DFT results

LDA run on ordered Rb0.5K1.5S in P-4m2 finished: calculated lowest direct band-gap energy E_dir = 1.974 eV
optB88-vdW run on CsAgAu2Se2 in C2/m (remark: doubtful: it relaxed to a cell whose proportions differ from the given one's by over 8%) finished: ΔEf = -0.46 eV per atom
AM05 run on Hg2S3Se2Zn3 in R3m finished: calculated VBM–CBM gap = 0.15 eV
mBEEF run on FrAg4Br5 in Immm finished: effective mass of electrons = 0.32 m₀
PET-OMat-S (machine-learned potential) run on Fe2CoB2 (iron cobalt boride) in P2/m finished: average volume per atom = 8.7 Å3/atom
MS-B86bl run on Zn3Se2Te in P3m1 finished: ΔEf = -0.54 eV per atom
GFN1-xTB (tight binding) run on ZrS2 (zirconium sulfide) in Fd-3m finished: average volume per atom = 24.7 Å3/atom
HSE06 run on F3Ge3O4P in P1 finished: calculated lowest direct band-gap energy E_dir = 5.730 eV
r²SCAN+rVV10 run on S4Sb2Si in R-3m finished: effective mass of electrons = 0.25 m₀
WC run on Ta2Pd intermetallic in P4/nmm finished: electronic DOS in a window of about ±0.2 eV centered on the Fermi energy = 0.814 states/eV per atom
r2SCAN run on Lu3TaO7 (lutetium tantalum oxide) in C2221 finished: lowest zone-center optical phonon frequency (negative if imaginary) = 65.81 cm⁻¹
LDA run on Rb2Cd2SnTe4 in C2/m finished: average volume per atom = 34.0 Å3/atom
SCAN+rVV10 run on Br2Cl4Cs2Th in C2/m finished: ΔEf = -2.43 eV per atom
mBEEF run on Au6Bi3SeTe2 in Cm finished: average volume per atom = 23.7 Å3/atom
PBEsol run on ZnIn2PbCl6 (zinc indium lead chloride) in R3 finished: D_calc = 4.301 g cm⁻³, nearest-neighbor distance averaged over all atoms = 2.619 Å, unit-cell parameter a = 7.330 Å, cell length c = 17.80 Å, average distance from the Zn site to its 6 nearest neighbors = 2.451 Å
rVV10 run on GeBiSe3 in P-31m finished: ΔEf = -0.31 eV per atom
SevenNet-0 (machine-learned potential) run on Sc4HfTiCo6 intermetallic in I4/mmm finished: average volume per atom = 15.0 Å3/atom
r2SCAN run on Cs2SrCdCl6 (cesium strontium cadmium chloride) in Fm-3m, +1.6% (110) biaxial strain finished: average volume per atom = 33.0 Å3/atom
PBEsol run on RbMgSb (rubidium magnesium antimonide) in P4/nmm (remark: without LO-TO splitting) finished: highest optical phonon frequency at Γ = 259 cm⁻¹
r2SCAN run on GaAlNP in P3m1, +4.5% uniaxial strain along [0001] finished: unit-cell parameter a = 3.481 Å, cell length c = 6.060 Å, D_calc = 3.700 g cm⁻³, nearest-neighbor distance averaged over all atoms = 2.058 Å, shortest P nearest-neighbour distance = 2.279 Å, first-shell P bond distance (max.) = 2.417 Å
PBEsol run on KTlO2 (potassium thallium oxide) in P63/mmc, in the KInO2 lattice finished: lowest zone-center optical phonon frequency (negative if imaginary) = 45.76 cm⁻¹
r2SCAN run on Hg2MgSeTe2 in Cm finished: calculated VBM–CBM gap = 0.44 eV
HSE06 run on Rh2AgIn3 in P4/mmm finished: bulk modulus K = 107 GPa
optB88-vdW run on SrCaPt2Ga intermetallic in Imm2, -1.5% (010) biaxial strain, out-of-plane dimension fixed finished: calculated VBM–CBM gap = 0.00 eV